{"formula": "Ta₅MoCN₅", "sg": "P3m1, No. 156", "xc": "BEEF-vdW", "formation energy [eV/atom]": -0.8}
{"formula": "Hf₂ZrS₂Se₂Te₂", "sg": "C2/m, No. 12", "xc": "SCAN+rVV10", "formation energy [eV/atom]": -1.4}
{"formula": "Ca₄ZnCdAs₄", "sg": "Cm, No. 8", "xc": "SevenNet-0 (machine-learned potential)", "formation energy [eV/atom]": -1.0}
{"formula": "KCuF₂", "sg": "I-42d, No. 122", "xc": "r²SCAN", "formation energy [eV/atom]": -1.9}
{"formula": "TiMoAu", "sg": "P4/nmm, No. 129", "xc": "r²SCAN", "formation energy [eV/atom]": -0.3}
{"formula": "Ag₂ZnSnS₃Se", "sg": "P1, No. 1", "xc": "GGA-PBEsol", "formation energy [eV/atom]": -0.4}
{"formula": "RbSbO₂", "sg": "C2/c, No. 15", "xc": "GGA-PBEsol", "formation energy [eV/atom]": -1.5}
{"formula": "PtSiO₃", "sg": "C2/m, No. 12", "xc": "rSCAN", "remark": "doubtful: it includes the strain energy of another functional's geometry", "formation energy [eV/atom]": -1.8}
{"formula": "HgTa₂O₆", "sg": "Imm2, No. 44", "xc": "MACE-MPA-0 (machine-learned potential)", "formation energy [eV/atom]": -2.4}
{"formula": "Sr₃BAsO₃", "sg": "P6₃/mmc, No. 194", "xc": "SOGGA", "remark": "doubtful: it includes the strain energy of another functional's geometry", "formation energy [eV/atom]": -2.4}
{"formula": "Ag2ZnGeSe4", "sg": "I-4", "xc": "r²SCAN", "formation energy [eV/atom]": -0.4}
{"formula": "ZnCd₃SeTe₃", "sg": "Pmm2, No. 25", "xc": "MS-PBEl", "formation energy [eV/atom]": -0.5}
{"formula": "BeZnGe₂Sb₃P", "sg": "P1, No. 1", "xc": "SG4", "remark": "doubtful: it includes the strain energy of another functional's geometry", "formation energy [eV/atom]": 0.0}
{"formula": "RbIn2", "sg": "Imma", "xc": "r2SCAN+D3(BJ)-ATM", "formation energy [eV/atom]": -0.2}
{"formula": "TaWN2", "sg": "P-6", "xc": "LDA", "formation energy [eV/atom]": -1.0}
{"formula": "CoNiW₂As₄", "sg": "P-3m1, No. 164", "xc": "SevenNet-l3i5 (machine-learned potential)", "formation energy [eV/atom]": -0.1}
{"formula": "Cd3SeTe2", "sg": "C2/c", "xc": "r²SCAN", "formation energy [eV/atom]": -0.5}
{"formula": "Ta₃S₂", "sg": "I4/mmm, No. 139", "xc": "RPA@r2SCAN", "formation energy [eV/atom]": -0.8}
{"formula": "Li2CuVS3Se", "sg": "Cm", "xc": "r2SCAN+SOC", "formation energy [eV/atom]": -1.1}
{"formula": "K₂RuO₂F", "sg": "P-3m1, No. 164", "xc": "GGA-PBEsol", "formation energy [eV/atom]": -1.6}
{"formula": "Li5AgIn2Al4Se12", "sg": "I-4", "xc": "HSE", "formation energy [eV/atom]": -1.1}
{"formula": "TaPt", "sg": "Pmma, No. 51", "xc": "PET-OMAD-S (machine-learned potential)", "formation energy [eV/atom]": -0.7}
{"formula": "KNaTl2I4", "sg": "P2/m", "xc": "MACE-MPA-0 (machine-learned potential)", "formation energy [eV/atom]": -1.1}
{"formula": "hexagonal tungsten disilicide", "sg": "P6₂22, No. 180", "experiment": "WSi2 (I4/mmm): formation enthalpy = -22.2 kcal/mol (298 K, listed as formation energy)", "xc": "r²SCAN", "formation energy [eV/atom]": -0.2}
{"formula": "ScIn₂N₃", "sg": "P-3m1, No. 164", "xc": "r2SCAN+rVV10", "formation energy [eV/atom]": -0.8}
{"formula": "In4GaAs5", "sg": "I-4", "xc": "r2SCAN+SOC", "formation energy [eV/atom]": -0.4}
{"formula": "Mg₂SnGeAs₂P₂", "sg": "C2, No. 5", "xc": "r²SCAN", "formation energy [eV/atom]": -0.4}
{"formula": "MoMn₂Si", "sg": "Fm-3m, No. 225", "xc": "mBEEF", "formation energy [eV/atom]": -0.1}
{"formula": "Lu₄SiGe₃O₁₄", "sg": "R-3m, No. 166", "xc": "LDA", "remark": "doubtful: it includes the strain energy of another functional's geometry", "formation energy [eV/atom]": -3.1}
{"formula": "Ba2SrY", "sg": "Pmmm", "xc": "r²SCAN", "formation energy [eV/atom]": 0.2}
{"formula": "Sc₂YN₃", "sg": "Pmmn, No. 59", "xc": "r²SCAN", "formation energy [eV/atom]": -2.1}
{"formula": "CuBiS₂", "sg": "R-3m, No. 166", "experiment": "CuBiS2 (Pnma): formation enthalpy = -138.2 kJ/mol, or -0.3581 eV/atom (298 K, EMF)", "xc": "PET-OMAD-S (machine-learned potential)", "formation energy [eV/atom]": -0.2}